Crystal	Space group	Case	Functional	Remark	Result
ordered Ag$_2$Cd$_{0.75}$Zn$_{0.25}$SiTe$_2$Se$_2$	C2, monoclinic	-	r2SCAN+rVV10	-	total magnetic moment per atom 0.0 μB/atom
GaZnSbTe(10$\bar{1}$4) surface	R3m, rhombohedral	-	r2SCAN+rVV10	-	surface formation energy 0.7 J/m²
Sn$_2$MgO$_3$	R$\bar{3}$, rhombohedral	-	r2SCAN meta-GGA	-	V/N 20 Å³ per atom
Ca$_3$Cs$_4$F$_{10}$(001) surface	I4/mmm, tetragonal	-	r2SCAN meta-GGA	-	surface formation energy 0.2 J/m²
copper germanium sulphide	Imm2, orthorhombic	-	the study of doping limits (r2SCAN, against HSE06's band edges)	-	E$_C$ − E$_F$ at the n-type doping limit -0.12 eV; p-type pinning energy relative to the VBM -0.51 eV
BaCuTe2	P21/c	-	r2SCAN meta-GGA	-	modulus of elasticity in shear 14 GPa; Young's modulus 36 GPa
PtOs$_3$	I4/mmm, tetragonal	-	r2SCAN meta-GGA	-	heat of formation 0.2 eV atom⁻¹
hexagonal GaPtMn(0001) surface	-	-	r2SCAN meta-GGA	-	surface formation energy 1.2 J/m²
HfIrGa	P-62m	-	r2SCAN meta-GGA	-	ρ$_{calc}$ 14.64 g/cm^3; E$_{hull}$ (compound itself excluded from the hull) -69 meV per atom; cohesive energy per atom 6.37 eV atom⁻¹; total density of states (TDOS) at E$_F$ 0.31 per eV per atom
rock-salt VH	Fm-3m	(331) surface	r2SCAN meta-GGA	-	work function φ 4.1 eV
ordered Cd$_{0.5}$Zn$_{0.5}$Te$_{0.25}$Se$_{0.75}$	C2, monoclinic	-	r2SCAN+rVV10	-	V/N 27 Å³ per atom
Al$_3$Fe$_5$Ge$_2$	Cmcm, orthorhombic	-	r2SCAN meta-GGA	-	total magnetic moment per atom 0.0 μB/atom
Lu$_2$CaO$_4$	Pnma, orthorhombic	-	r2SCAN meta-GGA	-	modulus of elasticity in shear 75 GPa; Young's modulus 187 GPa
calcite-type TiBO3	R-3c	-	r2SCAN meta-GGA	-	ρ$_{calc}$ 3.77 g/cm^3; E$_{hull}$ (compound itself excluded from the hull) 26 meV per atom; cohesive energy per atom 6.74 eV atom⁻¹
VCo4Be3	Im-3m	-	r2SCAN meta-GGA	-	modulus of elasticity in shear 131 GPa; Young's modulus 329 GPa
BeRh$_2$V	Fm$\bar{3}$m, cubic	-	r2SCAN meta-GGA	-	ρ$_{calc}$ 9.00 g/cm^3; E$_{hull}$ (compound itself excluded from the hull) 69 meV per atom; cohesive energy per atom 5.37 eV atom⁻¹; total density of states (TDOS) at E$_F$ 0.99 per eV per atom
ReNa$_3$N$_3$	P2$_1$/c, monoclinic	-	HSE06 hybrid DFT	-	calculated E$_g$ 2.7 eV
Cu1 Er2 Ge4 O12	P-1	(110) face	r2SCAN meta-GGA	-	surface formation energy 0.8 J/m²
CuAlSnS4	Imma	(001) surface	r2SCAN meta-GGA	-	surface formation energy 0.5 J/m²
Ir$_3$Rh$_7$	C2/m, monoclinic	dilute solid solution of tin	r2SCAN meta-GGA	-	solution energy of Sn relative to its pure element -0.87 eV; tin solution energy E$_{sol}$ at saturation 0.27 eV; ΔV$_{rel}$(Sn) 4.8 Å³
Li$_5$As$_4$	C2/m, monoclinic	Cl interstitial defect (Cl$_\text{i}$)	r2SCAN meta-GGA	with the framework broken	single-atom chlorine binding energy in the host 1.49 eV
Cu2HgO4	P-1	-	r2SCAN meta-GGA	-	bulk modulus B$_0$ 57 GPa
Lu2Ge2O7	C2/m	-	DFT-LDA	-	calculated E$_g$ 3.9 eV
β-GaS	P63/mmc	-	r2SCAN+D4	-	total magnetic moment per atom 0.0 μB/atom